| crystal | space group | experiment | method | calculated band gap [eV] |
|---|---|---|---|---|
| Cs3OI | Pm-3m | - | HSE06 | 1.64 |
| Bi₂CTi₂Tl | P6₃/mmc, #194 | - | r2SCAN | 0.00 |
| PdPt2Cl6 | C2/m | - | HSE06 | 1.73 |
| antimony telluride (Sb₂Te₃) | Pnma, #62 | Sb2Te3 (phase not stated): band gap = 0.3 eV (approximate value, p-type) | HSE06 | 0.00 |
| FeLiMn₂O₄ | Pmn2₁, #31 | - | HSE06 | 2.56 |
| potassium hexabromostannate (K₂SnBr₆) | P2₁/c, #14 | - | HSE06 with spin-orbit coupling | 2.74 |
| PbPtTe | Pca2₁, #29 | - | HSE06 | 0.00 |
| Fe₂O(SO₄)₂(OH)·H₂O | P1, #1 | - | r2SCAN+U | 1.90 |